First-principles data

Crystal; Functional; Remark; Thermochemical threshold at 0 K [eV]
gas-phase dissociative ionization e⁻ + BH(OEt) → BH⁺ + OEt + 2 e⁻; B2GP-PLYP-D3(BJ)//ωB97X-D3(BJ); "not checked against measurements; a structure keeps a stray imaginary mode"; 14.72
dissociative electron attachment to gas-phase TiCl3 yielding Cl⁻ and TiCl2; r²SCAN-D4//ωB97X-D3(BJ); not checked against measurements; 1.13
gas-phase ion-pair formation e⁻ + Ga(O)Me → GaMe⁺ + O⁻ + e⁻; ωB97M-V//ωB97X-D3(BJ); "not checked against measurements; unsure, as CCSD(T) disagrees"; 10.57
e + Sb(SiH3) → SiH3+ + Sb- + e (ion-pair production, gas phase); CCSD(T)//ωB97X-D3(BJ); not checked against measurements; 9.18
gas-phase ion-pair formation e⁻ + ZrCl3(OiPr) → ZrCl3⁻ + OiPr⁺ (rearranged) + e⁻; B2GP-PLYP-D3(BJ)//ωB97X-D3(BJ); "not checked against measurements; a ground state's spin is unsure; spin-contaminated"; 9.55
WF2⁺ formation from gas-phase WF2Cl (e⁻ + WF2Cl → WF2⁺ + Cl + 2e⁻); ωB97M-V//ωB97X-D3(BJ); not checked against measurements; 12.57
Zr⁺ + O⁻ ion-pair channel in gas-phase electron–ZrO collisions; B2GP-PLYP-D3(BJ)//ωB97X-D3(BJ); "not checked against measurements; a ground state's spin is unsure; an atom's spin-orbit lowering may be too small"; 12.99
gas-phase dissociative ionization e⁻ + Ti(MeCp)Cl3 → Ti(MeCp)Cl2⁺ + Cl + 2 e⁻; r²SCAN-D4//ωB97X-D3(BJ); not checked against measurements; 11.26
gas-phase dissociative electron attachment e⁻ + SiF3(NMe2) → SiF2(NMe2) + F⁻; B2GP-PLYP-D3(BJ)//ωB97X-D3(BJ); not checked against measurements; 3.55
gas-phase dissociative ionization e⁻ + AlH(nPr) → AlH + nPr⁺ (rearranged) + 2 e⁻; r²SCAN-D4//ωB97X-D3(BJ); not checked against measurements; 9.12
the gas-phase dissociative ionization e⁻ + Ir(SiH3) → Ir⁺ + SiH3 + 2 e⁻; B2GP-PLYP-D3(BJ)//ωB97X-D3(BJ); "not checked against measurements; a ground state's spin is unsure"; 11.94
gas-phase dissociative ionization e⁻ + PH2Me → PHMe⁺ + H + 2 e⁻; PBE0-D3(BJ)//ωB97X-D3(BJ); not checked against measurements; 12.08
gas-phase dissociative ionization e⁻ + Hf(OMe)4(PH3) → Hf(OMe)4 + PH3⁺ + 2 e⁻; PBE0-D3(BJ)//ωB97X-D3(BJ); not checked against measurements; 9.83
gas-phase ion-pair process e⁻ + TiF2(OH)2 → TiF2(OH)⁺ + OH⁻ + e⁻; ωB97M-V//ωB97X-D3(BJ); not checked against measurements; 11.41
dissociative electron attachment to gas-phase SiCl3 yielding SiCl2⁻ + Cl; ωB97M-V//ωB97X-D3(BJ); not checked against measurements; 1.63
the gas-phase dissociative electron attachment e⁻ + SiHF3 → SiHF2 + F⁻; B2GP-PLYP-D3(BJ)//ωB97X-D3(BJ); not checked against measurements; 3.59